Relaxed structures from a DFT study of a Si dangling bond (backed by two C and one O) near the interface of SiO2 on 3C-SiC(001)

They can include metastable forms and reference structures, such as a clean host or a free molecule. Learned potentials proposed many of the starting structures, and made any amorphous part.

A reaction's end (C78H5O73Si115, charge +1), relaxed in HSE06:
271
Lattice="11.1075 0 0 0 11.1075 0 -0.1106 0.0159 25.7535" pbc="T T T"
O 3.444 0.268 0.027
O 10.171 1.259 0.013
O 9.474 7.999 0.03
O 4.947 9.199 0.045
O 0.64 10.061 0.025
Si 0.579 4.381 0.508
Si 3.508 5.713 0.509
Si 7.887 4.889 0.556
Si 5.772 7.923 0.611
Si 8.601 9.245 0.607
Si 2.718 1.56 0.69
Si 10.989 0.11 0.841
Si 6.676 1.008 0.777
Si 9.39 2.446 0.838
Si 5.16 3.359 0.848
Si 10.236 6.857 0.848
Si 1.488 8.871 0.777
Si 4.198 10.294 0.923
C 2.073 5.066 1.581
C 4.609 6.84 1.629
C 7.2 8.561 1.685
C 1.27 0.941 1.786
C 3.826 2.526 1.845
C 10.652 3.432 1.783
C 6.476 4.3 1.75
C 8.919 5.938 1.771
C 0.405 7.761 1.829
C 9.703 10.263 1.792
C 5.511 0.048 1.898
C 8.049 1.691 1.871
C 2.874 9.448 1.888
Si 2.923 3.843 2.81
Si 5.533 5.588 2.776
Si 1.273 6.404 2.789
Si 8.034 7.251 2.807
Si 3.76 8.095 2.828
Si 8.882 0.41 2.913
Si 0.419 2.196 2.876
Si 7.254 3.022 2.91
Si 9.789 4.697 2.879
Si 10.599 9.002 2.9
Si 6.383 9.834 2.869
Si 2.07 10.746 2.936
Si 4.662 1.301 2.968
C 10.215 1.301 3.947
C 4.23 4.724 3.886
C 11.086 5.572 3.923
C 6.77 6.432 3.926
C 2.519 7.239 3.933
C 9.317 8.111 3.938
C 5.07 8.96 3.923
C 3.363 0.455 4.021
C 5.953 2.177 3.999
C 1.676 3.031 3.973
C 8.523 3.865 3.992
C 0.777 9.867 3.98
C 7.631 10.667 4.002
Si 5.076 3.46 5.029
Si 0.816 4.302 5.038
Si 7.642 5.156 5.029
Si 3.381 5.984 5.013
Si 10.208 6.846 5.012
Si 5.925 7.7 5.024
Si 1.655 8.549 5.015
Si 4.224 10.249 5.039
Si 11.049 0.033 5.056
Si 6.791 0.867 5.061
Si 2.515 1.747 5.068
Si 9.368 2.576 5.05
Si 8.488 9.39 5.053
C 5.503 0.006 6.139
C 1.228 0.885 6.146
C 8.083 1.718 6.136
C 3.803 2.599 6.14
C 10.646 3.441 6.141
C 6.361 4.304 6.122
C 2.097 5.149 6.127
C 8.93 6.001 6.125
C 4.647 6.848 6.119
C 0.374 7.705 6.112
C 7.206 8.544 6.139
C 2.933 9.405 6.122
C 9.775 10.262 6.131
Si 8.93 0.434 7.212
Si 4.653 1.3 7.211
Si 0.381 2.159 7.229
Si 7.222 3.01 7.196
Si 2.943 3.871 7.214
Si 9.781 4.72 7.213
Si 5.505 5.576 7.201
Si 1.232 6.431 7.199
Si 8.077 7.277 7.217
Si 3.787 8.13 7.202
Si 10.637 8.989 7.205
Si 6.364 9.834 7.218
Si 2.08 10.699 7.21
C 3.357 0.452 8.308
C 10.206 1.285 8.312
C 5.952 2.15 8.29
C 1.662 3.022 8.32
C 8.503 3.851 8.303
C 4.224 4.727 8.295
C 11.063 5.583 8.311
C 6.789 6.413 8.299
C 2.494 7.296 8.296
C 9.37 8.138 8.309
C 5.069 8.985 8.3
C 0.796 9.851 8.31
C 7.664 10.684 8.305
Si 11.045 0.01 9.412
Si 6.818 0.864 9.367
Si 2.512 1.741 9.395
Si 9.35 2.557 9.384
Si 5.096 3.439 9.354
Si 0.807 4.305 9.393
Si 7.641 5.128 9.373
Si 3.352 6.014 9.353
Si 10.223 6.871 9.401
Si 5.932 7.699 9.365
Si 1.639 8.576 9.392
Si 8.529 9.417 9.401
Si 4.212 10.271 9.377
C 5.527 0.017 10.422
C 4.62 6.853 10.436
C 7.245 8.533 10.438
C 1.207 0.89 10.501
C 8.101 1.688 10.498
C 3.821 2.612 10.454
C 10.629 3.418 10.48
C 6.37 4.258 10.471
C 2.076 5.195 10.479
C 8.932 5.99 10.454
C 0.376 7.75 10.536
C 2.904 9.43 10.483
C 9.796 10.265 10.562
Si 4.696 1.307 11.489
Si 2.983 3.933 11.504
Si 9.739 4.688 11.507
Si 5.487 5.572 11.489
Si 8.079 7.254 11.539
Si 3.768 8.131 11.524
Si 6.38 9.817 11.464
Si 0.345 2.149 11.592
Si 7.239 2.953 11.556
Si 1.238 6.483 11.597
Si 2.059 10.728 11.573
Si 8.936 0.43 11.664
Si 10.638 9.001 11.703
C 3.401 0.492 12.529
C 6.749 6.412 12.548
C 5.087 8.983 12.508
C 1.751 3.062 12.601
C 8.485 3.845 12.634
C 4.225 4.759 12.636
C 11.025 5.585 12.612
C 7.617 10.606 12.629
C 5.981 2.095 12.668
C 2.499 7.316 12.759
C 9.342 8.049 12.752
C 0.806 9.932 12.823
C 10.194 1.346 12.857
Si 0.697 4.218 13.462
Si 4.242 10.282 13.508
Si 2.701 1.809 13.626
Si 5.095 3.432 13.635
Si 7.479 5.078 13.609
Si 5.923 7.717 13.574
Si 6.619 0.626 13.708
Si 3.558 6.121 13.768
Si 9.938 6.584 13.798
Si 1.861 8.768 13.846
Si 8.318 9.264 13.772
Si 9.429 2.796 13.868
Si 0.211 0.267 13.979
O 3.881 2.633 14.428
O 6.281 4.274 14.419
O 8.624 5.85 14.448
O 3.169 9.538 14.425
O 5.324 11.037 14.409
O 1.555 1.081 14.483
O 10.788 3.55 14.466
O 4.787 6.957 14.45
O 7.046 8.472 14.472
H 9.149 9.758 14.859
O 7.534 0.654 15.022
O 2.767 5.519 15.062
O 10.845 6.552 15.123
O 8.61 2.79 15.272
O 1.149 8.56 15.273
O 10.68 0.037 15.464
Si 7.889 1.663 16.21
Si 0.451 7.48 16.22
Si 2.595 5.477 16.719
O 2.017 3.99 16.846
Si 10.534 0.713 16.948
H 8.761 4.627 16.862
H 5.924 9.596 16.93
O 6.555 2.041 17.013
O 0.144 2.155 16.994
O 1.497 6.606 17.067
O 8.956 0.982 17.181
O 10.508 8.157 17.189
H 8.299 4.889 17.381
O 3.809 5.764 17.732
Si 1.141 3.08 17.847
O 5.978 9.593 17.886
O 5.826 4.26 17.998
O 6.083 6.944 18.12
O -0.059 10.887 18.148
Si 6.103 2.729 18.413
O 8.261 8.315 18.374
Si 5.23 5.651 18.536
O 2.152 2.054 18.57
Si 9.775 7.875 18.603
Si 6.68 8.355 18.647
O 0.356 4.114 18.807
O 9.836 6.292 18.93
O 4.779 2.054 19.097
O 7.405 2.684 19.362
Si 3.273 2.184 19.72
Si 10.556 5.081 19.731
O 10.5 8.842 19.695
Si 10.589 10.472 19.652
O 9.104 11.033 19.922
O 5.314 5.583 20.158
O 6.455 8.568 20.235
O 3.077 3.664 20.315
O 9.484 4.077 20.404
O 0.454 0.069 20.728
Si 8.164 3.189 20.701
O 0.358 5.897 20.787
O 2.852 1.181 20.918
O 2.009 8.217 20.895
O 6.647 11.113 20.89
O 4.298 9.695 21.097
Si 8.22 0.288 21.217
Si 5.9 9.705 21.248
O 7.164 4.141 21.5
O 2.861 5.902 21.473
Si 1.507 6.772 21.481
O 8.484 1.853 21.561
Si 5.869 5.069 21.603
Si 1.599 0.557 21.763
Si 3.18 4.363 21.763
Si 3.002 9.112 21.856
O 4.689 4.204 22.288
O 8.681 10.395 22.429
O 2.17 10.346 22.478
O 6.263 6.268 22.579
O 2.146 3.818 22.846
O 6.313 9.438 22.798
O 1.018 1.556 22.921
O 1.113 7.009 23.043
O 3.45 8.165 23.089
O 8.184 7.784 23.343
Si 7.839 9.373 23.373
Si 1.467 2.805 23.877
Si 7.074 6.719 23.884
Si 2.376 7.367 23.994
O 2.972 6.092 24.739
O 0.404 3.59 24.822
O 7.667 5.561 24.826
O 6.045 7.351 24.935
O 8.04 9.851 24.907
O 2.465 2.386 25.062
O 1.99 8.243 25.24
H 7.08 0.247 25.442
O 5.77 2.222 25.741
O 8.517 3.567 25.725
O 4.338 4.509 25.747
O 10.888 5.772 25.716
